Calculated properties

gaseous YCl2(NiPr2), name: dichloro(diisopropylamido)yttrium
functional: G0W0@ωB97X-D3(BJ)//ωB97X-D3(BJ)
remark: not checked against measurements
binding energy of occupied level 7 counted down from the HOMO, degenerate levels counted once: 12.0 eV
binding energy of occupied level 8 counted down from the HOMO, degenerate levels counted once: 12.3 eV
binding energy of occupied level 9 counted down from the HOMO, degenerate levels counted once: 12.7 eV
binding energy of occupied level 10 counted down from the HOMO, degenerate levels counted once: 13.2 eV
binding energy of occupied level 11 counted down from the HOMO, degenerate levels counted once: 13.4 eV
binding energy of occupied level 12 counted down from the HOMO, degenerate levels counted once: 14.4 eV

gaseous PhOMe, name: anisole
functional: G0W0@ωB97X-D3(BJ)//ωB97X-D3(BJ)
binding energy of occupied level 7 counted down from the HOMO, degenerate levels counted once: 14.4 eV
binding energy of occupied level 8 counted down from the HOMO, degenerate levels counted once: 15.3 eV
binding energy of occupied level 9 counted down from the HOMO, degenerate levels counted once: 16.1 eV
binding energy of occupied level 10 counted down from the HOMO, degenerate levels counted once: 16.3 eV
binding energy of occupied level 11 counted down from the HOMO, degenerate levels counted once: 17.8 eV
binding energy of occupied level 12 counted down from the HOMO, degenerate levels counted once: 19.4 eV

gaseous SnOI, name: iodooxotin
functional: G0W0@ωB97X-D3(BJ)//ωB97X-D3(BJ)
remark: not checked against measurements
binding energy of occupied level 7 counted down from the HOMO, degenerate levels counted once: 11.6 eV
binding energy of occupied level 8 counted down from the HOMO, degenerate levels counted once: 12.1 eV
binding energy of occupied level 9 counted down from the HOMO, degenerate levels counted once: 12.2 eV
binding energy of occupied level 10 counted down from the HOMO, degenerate levels counted once: 13.8 eV
binding energy of occupied level 11 counted down from the HOMO, degenerate levels counted once: 15.1 eV
binding energy of occupied level 12 counted down from the HOMO, degenerate levels counted once: 15.4 eV

gaseous NiBr, name: nickel monobromide
functional: G0W0@ωB97X-D3(BJ)//ωB97X-D3(BJ)
remark: not checked against measurements
binding energy of occupied level 7 counted down from the HOMO, degenerate levels counted once: 11.1 eV
binding energy of occupied level 8 counted down from the HOMO, degenerate levels counted once: 11.3 eV
binding energy of occupied level 9 counted down from the HOMO, degenerate levels counted once: 11.3 eV
binding energy of occupied level 10 counted down from the HOMO, degenerate levels counted once: 11.7 eV
binding energy of occupied level 11 counted down from the HOMO, degenerate levels counted once: 11.7 eV
binding energy of occupied level 12 counted down from the HOMO, degenerate levels counted once: 12.5 eV